Computed values

| crystal | system | method | remark | result |
|---|---|---|---|---|
| α-PbO2-type TiO2 with 1 Gd for Ti and 1 Ta for Ti in 16 formula units | lowest arrangement found, stress-free, space group P1 | r²SCAN+rVV10 | not checked against measurements; the α-PbO2-type cell is partly reconstructed; the α-PbO2-type cell's phonons weren't tested | mean bond length of Ti 1.939 Å; effective coordination number of Ti 5.4; mean bond length of Ta 1.982 Å; effective coordination number of Ta 5.6; mean bond length of Gd 2.228 Å; effective coordination number of Gd 5.9 |
| a (100) superlattice of anatase TiO2 and HfO2 | 3 and 1 cation planes in turn, stress-free, space group P21/m | r²SCAN+rVV10 | not checked against measurements | mean bond length of Ti 1.956 Å; shortest bond of Ti 1.886 Å; effective coordination number of Ti 5.9; largest displacement of Ti from its ideal site 0.10 Å; mean bond length of Hf 2.040 Å; shortest bond of Hf 1.998 Å |
| (Ba, Hf) co-substituted perovskite CaTiO<sub>3</sub> (6 Ba on Ca sites and 6 Hf on Ti sites per 8 formula units) | P1, one SQS, σ<sub>ij</sub> = 0 | r²SCAN+rVV10 | not checked against measurements | mean bond length of Ti 1.943 Å; shortest bond of Ti 1.808 Å; effective coordination number of Ti 5; largest displacement of O from its ideal site 0.44 Å |
| TiO<sub>2</sub>:Sr (α-PbO<sub>2</sub> structure, 1 Sr_Ti and 1 V_O in the 12-f.u. cell) | most stable configuration found, fully relaxed cell, P1 symmetry | r²SCAN+rVV10 | not checked against measurements; the α-PbO2-type cell is partly reconstructed; the α-PbO2-type cell's phonons weren't tested | mean bond length of Ti 1.917 Å; effective coordination number of Ti 5; mean bond length of Sr 2.542 Å; effective coordination number of Sr 7.5 |
| anatase TiO<sub>2</sub> supercell of 12 formula units containing 3 substitutional B (Ti site) and 1 interstitial B | most stable configuration found, fully relaxed cell, P1 symmetry | r²SCAN+rVV10 | not checked against measurements | mean bond length of Ti 1.916 Å; shortest bond of Ti 1.758 Å; effective coordination number of Ti 5.3; largest displacement of Ti from its ideal site 0.60 Å; mean bond length of B 1.391 Å; shortest bond of B 1.353 Å |
| (Bi, Li) co-doped BaTiO<sub>3</sub> perovskite (1 Bi and 1 Li on Ba sites per 8 f.u.) | minimum-energy configuration among those examined, no residual stress, sp. gr. P4mm | r²SCAN+rVV10 | not checked against measurements | mean bond length of Ti 1.932 Å; shortest bond of Ti 1.769 Å; effective coordination number of Ti 5; largest displacement of Ti from its ideal site 0.26 Å; largest displacement of O from its ideal site 0.09 Å |